[r2SCAN] ScCoNiB2 (I-4m2): B-site V_zz = -0.18 ×10²¹ V/m², B quadrupolar asymmetry parameter η_Q = 0.35, B NQCC (absolute value) = 0.180 MHz, highest-frequency B NQR line = 0.092 MHz
[r2SCAN] cubic Hf-Rh-Ga compound Hf6Rh7Ga16 (Fm-3m): CIELAB lightness = 77, CIELAB a* = -5, CIELAB b* = 2, C* = 5